DFT results

Ti4AgSe8 (R-3m) / DFT (r2SCAN) / mean atomic volume 23.5 A^3/atom
Al9Pd2La3 (Immm) / DFT (r2SCAN) / mean atomic volume 20.4 A^3/atom
CuTlSbTe3 (P21/m) / r2SCAN+rVV10 / mean atomic volume 30.4 A^3/atom
Al2Pt3Sc (P63/mmc) / DFT (r2SCAN) / mean atomic volume 15.9 A^3/atom
KAuAmSe3 (Cmcm) / r2SCAN+rVV10 / mean atomic volume 26.7 A^3/atom
Cd2CuCl6 (C2/m) / r2SCAN+rVV10 / mean atomic volume 23.3 A^3/atom
SrYSi3 (Cmcm) / DFT (r2SCAN) / mean atomic volume 22.3 A^3/atom
Ra2CaCu2HgO6 (P4/mmm) / DFT (r2SCAN) / mean atomic volume 16.6 A^3/atom
WCrO4 (Cmmm) / r2SCAN+U / mean atomic volume 10.7 A^3/atom
Li2HfS3 (C2/m) / DFT (r2SCAN) / mean atomic volume 17.8 A^3/atom
Ba2BiGeS5 (Cmc21) / r2SCAN+rVV10 / mean atomic volume 26.8 A^3/atom
Mo2CaO4 (Cm) / r2SCAN+U / mean atomic volume 12.7 A^3/atom
CaPdPt2Si2 (P-3m1) / DFT (r2SCAN) / mean atomic volume 17.4 A^3/atom
MgCrIr2 (P4/mmm) / DFT (r2SCAN) / mean atomic volume 14.2 A^3/atom
Sc2Sr2O5 (P4/mmm) / DFT (r2SCAN) / mean atomic volume 14.4 A^3/atom
Cr2Tl2SiTe6 (C2/m) / r2SCAN+rVV10 / mean atomic volume 29.6 A^3/atom